DFT results

Calculations on Mn22NiC6 (space group Fm-3m) with r²SCAN yield an average Mn Bader charge of 0.44 e, an average Ni Bader charge of -0.51 e and an average C Bader charge of -1.51 e.